Computed values

wurtzite Zn0.67Mg0.33O with Be on 8.33% of the cation sites, stress-free, one quasi-random Zn28Mg16Be4O48 cell by DFT (PBEsol) (remark: the same calculation in HSE06 missed its lab check) => calculated band gap (counting any defect levels) 1.67 eV
hydroxylated monoclinic ZrO2(-111), with 4.5 bridging OH per nm², bis(ethylcyclopentadienyl)ruthenium adsorbed on a full inhibitor layer of trimethoxy(propyl)silane (bound by Si(nPr)(OMe)3 + H* → SiC5H13O2* + CH4O; 2.3 per nm²), 1.33 nm² cell by transition-state theory on optB88-vdW//r2SCAN+rVV10 (remark: not checked against measurements; with estimated vibrations) => Arrhenius activation energy for molecular desorption (250 °C) 0.70 eV, log10 of the first-order rate constant for molecular desorption in s⁻¹ at 150 °C 9.8, log10 of the first-order rate constant for molecular desorption in s⁻¹ at 250 °C 11.5, log10 of the first-order rate constant for molecular desorption in s⁻¹ at 350 °C 12.5
bare α-quartz SiO2(0001), closed by siloxane bridges, etch step (*O)4Si + H2O(g) → (*O)3Si(OH) + *OH (H2O breaking the Si-O back bond), 1.44 nm² cell by HSE06-D3(BJ)//r2SCAN+rVV10 with a ωB97M-V cluster correction (remark: r2SCAN+rVV10 missed its lab check on barriers; a higher saddle may lie on the way) => activation energy from the adsorbed state 2.52 eV, transition state energy ETS referenced to the free reactants 2.34 eV, activation barrier in the backward direction from an intermediate 0.66 eV
Ru2B3 (P63/mmc) by r2SCAN meta-GGA (remark: not checked against measurements) => electron-phonon coupling parameter 0.131, transport electron-phonon coupling constant λtr along a 0.124, λtr,c 0.173, logarithmic mean phonon energy, ω_log 36.5 meV
amorphous In-Ga-Zn oxide (In:Ga:Zn = 1:1:2), O atom (of a hydroxyl; neighbours Zn at 2.13 Å (which has 4 O), In at 2.17 Å (5 O), In at 2.39 Å (5 O); H at 1.018 Å; 1.02 Å from the defect) at interstitial H (charge +1; as a hydroxyl; nearest metals In at 2.5 Å, Zn at 2.5 Å, In at 2.7 Å, In at 2.7 Å and Zn at 2.7 Å) by r2SCAN with half a core hole (remark: such values missed their lab check; a learned potential made the glass) => defect-induced shift of the same atom's O K-edge onset 1.85 eV, E_centroid(with defect) − E_centroid(without defect) for the same atom's O K-edge absorption 1.23 eV
gaseous WCl5(NHMe2)⁻, triplet, anion of: pentachloro(dimethylamine)tungsten by B2GP-PLYP-D3(BJ)//ωB97X-D3(BJ) (remark: the singlet is spin-contaminated, so the true gap is probably about twice this) => E(singlet) − E(triplet) 0.34 eV
dissociative electron ionisation of an isolated RhOCl2 molecule giving neutral RhCl2, O⁺ and 2 outgoing electrons by B2GP-PLYP-D3(BJ)//ωB97X-D3(BJ) (remark: not checked against measurements) => reaction threshold energy from thermochemistry at 0 K 17.68 eV
interstitial B at the coincidence interface of C54 TiSi2(001) with bcc Ta(110), one solute atom per 1.18 nm², matched at 6:15 surface cells, rotated by 10.7°, Ta strained by 1.6% and 0.2%, with a the shortest axis and c the longest by RPBE (remark: the same calculation in r2SCAN missed its lab check; an idealized interface, with no sites tried inside the Ta; the conductor would break within itself first) => change in Griffith work of interfacial separation per solute atom (Rice-Wang, negative if embrittling), solute on the tantalum fracture surface -0.03 eV
bare Ru(0001), inhibitor layer of pivalic acid (bound by tBuCOOH → C5H9O2* + ½ H2), 1.57 nm² cell, 0.6 molecules per nm² by r2SCAN+rVV10 => work function 4.69 eV
tetragonal (P42/nmc) HfO2 with Ce on 6.25% of the cation sites, clamped to the polar phase's (001) plane at -1% biaxial strain, in its own lowest orientation, one quasi-random Hf30Ce2O64 cell by r2SCAN+rVV10 => effective coordination number of Ce 7.6, d_mean(Ce), bond length 2.284 angstrom, effective coordination number of Hf 6.6, d_mean(Hf), bond length 2.136 angstrom, effective coordination number of O 3.3, d_mean(O), bond length 2.145 angstrom
amorphous InGaZnO4 with a low mass density of 5.53 g cm⁻³, Zn atom (bonded to 5 O at 1.92 to 2.30 Å), defect-free, quenched sample 5 by r2SCAN meta-GGA (remark: such values missed their lab check; a learned potential made the glass) => ⁶⁷Zn C_Q 16.5 MHz, asymmetry parameter of the nuclear quadrupole interaction 0.40
isolated Ru adatom on Mo(110) with 25% Mg in the top layer by RPBE (remark: not checked against measurements; the added element's arrangement is assumed) => lowest-barrier direction's hop activation energy 1.599 eV, E_exch, barrier for swapping with a top-layer atom 1.623 eV
dissociation of adsorbed PF2O into adsorbed PFO and F on Rh(111) by harmonic transition-state theory on r2SCAN+rVV10//rev-vdW-DF2 (remark: the same calculation in rev-vdW-DF2 missed its lab check on barriers; the slab's lower magnetic state isn't used) => 200 °C forward rate constant, log10(k/s⁻¹) 0.3, 300 °C forward rate constant, log10(k/s⁻¹) 2.4, 400 °C forward rate constant, log10(k/s⁻¹) 4.0, log10 of the reverse reaction rate per site in s⁻¹ at unit coverages and 300 °C 6.2
single O atom inserted into amorphous TiSi, in one cell, at the most stable site, with nearby atoms Ti 2.02, Ti 2.03, Ti 2.10, Ti 2.17, Ti 2.23 Å away by r2SCAN meta-GGA (remark: a learned potential made the glass) => wavenumber of the lowest of three localised oxygen modes in a rigid host 341 cm^-1, middle of the three O normal-mode frequencies in a rigid host 432 cm^-1, frequency of the highest of three localized O vibrations with the host held fixed 459 cm^-1
N_O in amorphous In-Ga-Zn-O (In:Ga:Zn = 10:1:1), charge 0, with N bonded to In at 2.14 Å, In at 2.15 Å, In at 2.18 Å by r2SCAN meta-GGA (remark: a learned potential made the glass) => q_Bader of that N -1.14 e
gas-phase reaction AgCl(vtms) → AgCl + SiMe3(vinyl), vtms: vinyltrimethylsilane by a collision-limit estimate on CCSD(T)//PBE0-D3(BJ) (remark: not checked against measurements) => upper-bound log10 k(p→∞) at 200 °C, with k in s⁻¹ 3.2, upper-bound log10 k(p→∞) at 300 °C, with k in s⁻¹ 5.8, upper-bound log10 k(p→∞) at 400 °C, with k in s⁻¹ 7.6
gaseous CoCl2(SMe2), name: dichloro(dimethyl sulfide)cobalt by binary-encounter-Bethe (BEB) theory on Hartree-Fock orbitals with an ωB97M-V threshold (remark: not checked against measurements; Hartree-Fock's electronic state may differ from DFT's) => total EI cross section (70 eV) 17.7 Å², total EI cross section (100 eV) 17.2 Å², total EI cross section (200 eV) 13.8 Å², total EI cross section (500 eV) 8.24 Å², total EI cross section (1000 eV) 5.05 Å²
wurtzite ZnO co-doped with Li (8.33% of cation sites) and In (8.33% of cation sites), stress-free, one quasi-random Zn40Li4In4O48 cell, single domain by r2SCAN meta-GGA (remark: not checked against measurements) => e33 1.26 C m⁻², e31 -0.70 C m⁻², e15 -0.50 C m⁻², clamped-film piezoelectric coefficient e31,f -1.42 C m⁻²
C2H2* + O* -> CHC* + OH* on Ir (211) by RPBE//rev-vdW-DF2 => ETS − EIS, with the reactants adsorbed separately as the initial state 1.97 eV
Ir self-diffusion along the coherent interface of Ir(111) with Ru(0001), matched at 1:1 surface cells, rotated by 0°, Ru strained by 0.5% and 0.5% by DFT (PBEsol) (remark: the same calculation in r2SCAN missed its lab check; an idealized interface; metastable, as the host can rebuild around the defect) => activation energy in the easiest direction minus the bulk value -0.04 eV
neutral As atom interacting with a neutral Mo atom in vacuum, lowest electronic state found, relative to the separate atoms by scalar-relativistic PBE0 (remark: not checked against measurements) => interaction energy at a separation of 1.3 Å 43.66 eV, interaction energy at a separation of 1.4 Å 27.21 eV, interaction energy at a separation of 1.5 Å 16.23 eV, interaction energy at a separation of 1.6 Å 9.004 eV, interaction energy at a separation of 1.8 Å 1.283 eV, interaction energy at a separation of 2 Å -1.612 eV
Gd-doped monoclinic Hf0.25Zr0.75O2 (P21/c) with Gd on 12.5% of cation sites and charge-compensating vacancies on 3.12% of O sites, stress-free, one quasi-random Zr21Hf7Gd4O62 cell by HSE06 hybrid DFT (remark: not checked against measurements; 4f levels left out) => calculated band gap (counting any defect levels) 5.21 eV
gas-phase dissociative electron attachment e⁻ + ZrCl(OMe)2 → Zr(OMe)2 + Cl⁻ by B2GP-PLYP-D3(BJ)//ωB97X-D3(BJ) (remark: not checked against measurements; a ground state's spin is unsure) => reaction threshold energy from thermochemistry at 0 K 2.01 eV
monoclinic hafnia, Ir at an interstitial site (Ir_{i}), net spin 2 μB at charge +5 and 1 μB at charge +4 by HSE06 hybrid DFT (remark: an unsure charge correction; such values missed their lab check) => spectral width of the emission at T = 0 K (e⁻ capture, initial q = +5) 0.49 eV
bare C54-TiSi2(001), inhibitor layer of pyridine (bound by pyridine → C5H4N* + H*), 1.57 nm² cell by r2SCAN+rVV10 (remark: this method missed its lab check on layers' densities and losses; the slab has a lower form) => stepwise reaction energy per added molecule for a coverage increase from 3.8 to 4.5 molecules/nm² 0.28 eV
bare W(110) following chlorine adsorption, 14.2 × 10¹⁴ cm⁻² Cl added, removal of one surface atom as WCl4(g), 0.85 nm² cell by rev-vdW-DF2//r2SCAN+rVV10 (remark: not checked against measurements; a rebuilt layer, which a real surface needn't reach; an upper bound) => lowest-energy removal cost among the sites examined, any ligands taken off the surface 1.06 eV
wurtzite aluminum nitride, Mo_{i} diffusion, path: the lowest for long-range travel within one plane, charge +2 by HSE06 hybrid DFT (remark: the supercell may bias an open shell's anisotropy; not checked against measurements) => ∂Em/∂ε_biax in the (001) plane, tensile strain positive 71 meV/%, min. dE_m/dε over orientations (uniaxial stress ∥ [100], tensile ε > 0) -26 meV/%, maximum strain derivative of the migration barrier over orientations, uniaxial stress along [100] (tensile strain positive) 52 meV/%
otherwise H-passivated Si(110) surface, reaction Si2H5* + H* → SiH2* + SiH4(g) (elimination from an adsorbed fragment; the group's SiH3 leaves with the other site's H, and its Si atom bonds to that site) at two bonded surface atoms (Ge-Si2H5 and Ge-H), 1.25 nm² cell by rev-vdW-DF2//r2SCAN+rVV10 (remark: not checked against measurements) => reaction energy to the separated products 1.50 eV, reaction energy (to the adsorbed products, before desorption) 1.31 eV, gaseous product desorption energy 0.19 eV
the reaction Ti(CH3CH(CH3)O)3* → Ti(CH3CH(CH3)O)2* + CH3CH(CH3)O* on Al-terminated γ-TiAl(110) by RPBE//rev-vdW-DF2 (remark: may include the slab's own magnetism; the program warned about an electronic state) => activation barrier relative to the adsorbed reactant 0.94 eV
polar orthorhombic (Pca21) Hf0.5Zr0.5O2 with Ca on 3.12% of the cation sites and compensating vacancies on 1.56% of the O sites, (001) film at -2% biaxial strain, one quasi-random Zr16Hf15CaO63 cell, uniform polarization reversal with oxygen crossing the cation planes, through Pbcm by DFT-LDA (remark: the same calculation in r2SCAN+rVV10 missed its lab check; real films switch at far lower fields) => intrinsic coercive field for forward switching, from the steepest slope of the energy path 20.4 MV/cm, intrinsic coercive field from the maximum slope of the switching path, backward 21.2 MV/cm
RhSi (Pnma), jump of one host Rh atom into a neighboring Rh vacancy, 3.01 Å jump with fractional vector 0, -0.5, 0.4 by PBEsol + a wind-force scattering model (remark: the same calculation in r2SCAN missed its lab check; may be far off, as the crystal has few carriers; its sign is often wrong in transition metals) => wind effective charge–resistivity product K for current along the hop direction (negative if the atom is pushed with the electrons) 54 μΩ cm
Si3Ge (P-4m2) doped with arsenic to 7.5×10²⁰ cm⁻³ (2.08% of the silicon sites), ordered alloy, periodic array of neutral dopants, site beside 2 Si and 2 Ge, at the undoped r2SCAN lattice, site symmetry mm2, no spin-orbit coupling by HSE06 on r2SCAN geometries (remark: not checked against measurements; another form is close in energy, and other methods may prefer it) => ratio of doped to pristine band group velocity at the Fermi level, with supercell folding corrected for 0.99, unfolded spectral weight at the Fermi level 92 %, relative As weight in the band's Fermi-surface states 5.0 %, band weight on replaced host atom (undoped, at FS) 1.5 %